Simulation summary

Quantum ESPRESSO (PBE, equivalent core) run on H–Si–NH–Si(CH2)(O)–F dimers at −1% strain finished: O 1s XPS peak shift = -0.62 eV
Quantum ESPRESSO (PBE, equivalent core) run on H-Si-CH2-Si-OCH3 dimer configuration subjected to a strain of +1.5% finished: O 1s XPS peak shift = 0.02 eV, Si 2p core-level shift of the left atom = 0.47 eV
Quantum ESPRESSO (PBE, equivalent core) run on H-Si-O-Si(O)-OCH3 dimer structure at an applied strain of +1% finished: O 1s XPS peak shift = 0.34 eV, Si 2p core-level shift of the left atom = 1.22 eV, Si(2p) core-electron binding energy shift at the right atom = 2.17 eV
VASP (PBE, half hole) run on H2N–Si–Si–OCH3 surface dimer finished: O 1s XPS peak shift = -0.18 eV, Si 2p core-level shift of the left atom = 0.61 eV
r2SCAN ΔSCF with a full core hole run on Cl–Si–O–Si–Cl dimers at −1% strain finished: O 1s XPS peak shift = -0.94 eV, Si 2p core-level shift of the left atom = 1.59 eV
VASP (PBE, half hole) run on surface of NC–Si(O)(O)–CH2–Si–OH dimers strained by +0.5% finished: O 1s XPS peak shift = -0.10 eV, Si(2p) core-electron binding energy shift at the right atom = 1.22 eV
r2SCAN ΔSCF with a full core hole run on surface with H3CO–Si(NH)(O)–S–Si–H dimers at a strain of +1.1% finished: O 1s XPS peak shift = 0.50 eV, Si 2p core-level shift of the left atom = 2.60 eV
Quantum ESPRESSO (PBE, equivalent core) run on −0.5% strained surface of H2N–Si–S–Si(O)–OH dimers finished: O 1s XPS peak shift = 0.45 eV, Si 2p core-level shift of the left atom = 1.12 eV, Si(2p) core-electron binding energy shift at the right atom = 2.01 eV